First-principles data

aqueous silicon–hydrogen bond oxidation in the SiH(SiH3)2–H cluster model of Si with H2O2 as the oxidizer, 1 further explicit water, etchant at 1 mol/L, multistep oxidation | LC-ωPBE-D3(BJ)/SMD//B3LYP-D4 (remark: this method missed its lab check) | largest free energy barrier at 25 °C measured from the reactants or any preceding minimum 174.5 kJ mol⁻¹ | log₁₀(k_TST/s⁻¹) per bond (25 °C, [etchant] = 1 M) -17.8